DFT (PBEsol) run on Sc6PtSeS (space group P-6) finished: bulk modulus = 90 GPa
HSE06 hybrid DFT run on Sc2O (100) (space group I41/amd), 10.9 Å slab finished: computed bandgap = 0.00 eV
DFT (PBEsol) run on Cd5S2Se2Te (space group Cm), (010) surface, 6.4 Å film finished: specific surface energy = 0.37 J m-2
r2SCAN meta-GGA run on ScNi4Ga (space group F-43m), Au on the Ni site, 1 out of 16 finished: energy of substitution = 0.44 eV
HISS run on K2NiBr5 (space group P4/mmm) (remark: doubtful) finished: maximum atom-resolved spin moment = 1.352 μB
PET-MAD-S 1.6 (machine-learned potential) run on Pt4CuGa (space group C2/m) finished: G_VRH = 65.71 GPa, E_VRH = 177.6 GPa, polycrystalline Poisson's ratio ν (Hill average) = 0.352, longitudinal sound velocity v_l (polycrystalline) = 4.050 km s⁻¹, v_t (polycrystal) = 1.938 km s⁻¹, Debye temperature from elastic constants = 266.4 K
HSE06+D3 run on ordered InSe0.5S0.5 (space group P63mc), nanosheet, 1 ML finished: m_e* = 0.22 m_e
DFT (PBEsol) run on FePd3 (11-20) (space group R-3m), 8.2 Å slab finished: specific surface energy = 2.05 J m-2
HSE06 hybrid DFT run on Lu2GeSiO7 (space group Cm), neutral H interstitial, 33-atom cell, from the pure elements finished: E_f = 2.97 eV
HSE06 hybrid DFT run on fluorite-type HgF2, Zn on the Hg site, 1 out of 16 (remark: doubtful: it includes the strain energy of another functional's geometry) finished: energy of substitution = -2.68 eV
r2SCAN+D3(BJ)-ATM run on CaP4 (010) (space group P21/c), 5.2 Å slab finished: valence band maximum below the vacuum level = 5.32 eV
r2SCAN+SOC run on La2YRhPd2Sn3 (010) (space group Amm2), 13.1 Å slab (remark: doubtful: it includes the strain energy of another functional's geometry) finished: specific surface energy = 1.13 J m-2
r2SCAN-L run on Pt2Pd9Ag (space group P4/mmm) finished: electronic density of states near the Fermi level (within about 0.4 eV) = 1.539 states/eV per atom
r2SCAN meta-GGA run on Y3CoTe (110) (space group P21/m), 3.5 Å slab finished: WF = 2.72 eV
r2SCAN meta-GGA run on Gd3CoAlS7 (space group P63), neutral S vacancy (site 3 of 3), periodic cell with 24 atoms finished: M_tot per cell = 46 μB, maximum atom-resolved spin moment = 6.764 μB
DFT (PBEsol) run on SrCaPtAl (space group R3m) finished: Debye temperature from elastic constants = 138.2 K
HSE06 hybrid DFT run on GdScGe (100) (space group I4/mmm), 8.4 Å slab finished: net spin moment = 2.67 Bohr magnetons per atom
SG4 run on Pd5In6 (space group C2/m), neutral In vacancy (12-fold site), 33-atom supercell, Pd-rich conditions (remark: doubtful: it includes the strain energy of another functional's geometry) finished: E_f = 0.75 eV
HSE06 hybrid DFT run on In5GaP3As3 (space group Pm), neutral Ga-on-P antisite (site 2 of 3), 24-atom cell, from the pure elements (remark: doubtful: it includes the strain energy of another functional's geometry) finished: E_f = 2.44 eV
BEEF-vdW run on FeIr3Ag2Rh10 (space group P4mm), middle dopant–dopant configuration (remark: doubtful: it includes the strain energy of another functional's geometry) finished: pair interaction energy E_int (negative values indicate attraction) = 0.352 eV
DFT (PBEsol) run on MgCuO2 (space group Cmme), Li on the Cu site, 1 out of 8 finished: energy of substitution = -2.50 eV
HSE06 hybrid DFT run on RbHgBiBr6 (11-20) (space group P312), 11.0 Å slab finished: valence band maximum below the vacuum level = 7.37 eV
BEEF-vdW run on TiNbMo2N4 (11-20) (space group P-6m2), 7.1 Å slab (remark: doubtful: it includes the strain energy of another functional's geometry) finished: specific surface energy = 2.56 J m-2
r2SCAN meta-GGA run on In8P2SnAs5 (space group P2), close pair (remark: doubtful) finished: pair interaction energy E_int (negative values indicate attraction) = -0.363 eV
HSE06 hybrid DFT run on RuNi8 (space group I4/mmm) finished: computed bandgap = 0.00 eV
DFT (PBEsol) run on Y3Pd2Ga3Ge (space group P-62m), (10-10) surface, 12.7 Å film finished: specific surface energy = 1.46 J m-2
rVV10 run on Mo4S7Te (space group P3m1), neutral S vacancy (site 4 of 7), 36-atom cell, from the pure elements finished: E_f = 3.14 eV
WC run on YHfP2 (11-20) (space group R-3m), 7.6 Å slab finished: WF = 3.50 eV
DFT (PBEsol) run on Zr3TiSeTe7 (space group P3m1), P on the Te site (site 6 of 7), 1 out of 21 (remark: doubtful: it includes the strain energy of another functional's geometry) finished: energy of substitution = 0.63 eV
PET-OMat-S (machine-learned potential) run on NpSi3 (space group P4/mmm), Sr on the Np site, 1 out of 8 finished: energy of substitution = 2.15 eV
r2SCAN meta-GGA run on rutile PbO2 (100), 7.5 Å slab finished: valence band maximum below the vacuum level = 7.84 eV
r2SCAN meta-GGA run on Ru2NiAl3 (110) (space group P4/mmm), 8.4 Å slab finished: specific surface energy = 2.25 J m-2